Simulation summary

1. TlIO$_{4}$ (I4$_{1}$/a): HSE06 hybrid DFT theoretical smallest valence-to-conduction band gap at the same k-point 3.915 eV
2. Cu$_{2}$CrSe$_{4}$ (I$\bar{4}$2m), 2D sheet, 2-layer-thick film: DFT-LDA (remark: doubtful: the gap is so narrow that the bands may be crossed or inverted) theoretical smallest valence-to-conduction band gap at the same k-point 0.498 eV
3. Al$_{2}$BPAs$_{2}$(11$\bar{2}$0) slab (P3m1), film thickness 7.5 Å: HISS+SOC theoretical smallest valence-to-conduction band gap at the same k-point 1.699 eV
4. Al2B3P4As (R3m), (11-20) surface, 3.5 Å film: HSE06 hybrid DFT theoretical smallest valence-to-conduction band gap at the same k-point 1.680 eV
5. Mg$_{2}$CdZn$_{2}$Te$_{5}$(100) slab (I$\bar{4}$m2), film thickness 4.4 Å: HSE06 hybrid DFT theoretical smallest valence-to-conduction band gap at the same k-point 3.016 eV
6. La2OS2 (Cmc21), (010) surface, 22.9 Å film: GGA-PBEsol theoretical smallest valence-to-conduction band gap at the same k-point 1.943 eV
7. CaAlSiH(11$\bar{2}$0) slab (P3m1), film thickness 8.2 Å: HSE12 theoretical smallest valence-to-conduction band gap at the same k-point 1.561 eV
8. Na$_{3}$Ba$_{3}$AsSb$_{2}$, thin film exposing the (10$\bar{1}$0) face, thickness t ≈ 7 Å (ordered-cell indices): GGA-PBEsol theoretical smallest valence-to-conduction band gap at the same k-point 0.332 eV
9. PtCaH4 (Immm, No. 71), (1 0 0) face, 11.6 Å film: r2SCAN+rVV10+SOC theoretical smallest valence-to-conduction band gap at the same k-point 1.505 eV
10. In$_{3}$Al$_{2}$N$_{4}$As(11$\bar{2}$0) slab (R3m), film thickness 3.5 Å: r2SCAN+SOC theoretical smallest valence-to-conduction band gap at the same k-point 1.844 eV
11. Na2PdH6 (Fm-3m): GGA-PBEsol theoretical smallest valence-to-conduction band gap at the same k-point 3.558 eV
12. ScTaCo$_{2}$Bi$_{2}$(100) slab (Pmn2$_{1}$), film thickness 6.4 Å: HSE06 hybrid DFT theoretical smallest valence-to-conduction band gap at the same k-point 0.465 eV